First-principles data

[r2SCAN meta-GGA] TaNb7 (space group I4/mmm): bulk modulus = 179 GPa
[PET-MAD-S 1.6+D3(BJ) (machine-learned potential)] orthorhombic ZrSO (space group Pnma): bulk modulus = 108 GPa
[r2SCAN meta-GGA] monoclinic FeZr2Si2 (space group C2/m): bulk modulus = 166 GPa
[PET-OMAD-S (machine-learned potential)] hexagonal InZnBa (space group P-6m2): bulk modulus = 30 GPa
[MACE-MPA-0 (machine-learned potential)] monoclinic Zn2Ge2As3P (space group C2): bulk modulus = 67 GPa
[DFT (PBEsol)] rhombohedral Ga5Pt2 (space group R-3m): bulk modulus = 100 GPa
[rVV10] triclinic C12H24N2Se2 (space group P-1): bulk modulus = 12 GPa
[PET-MAD-S 1.6 (machine-learned potential)] KMgIrCl6 (space group P312): bulk modulus = 21 GPa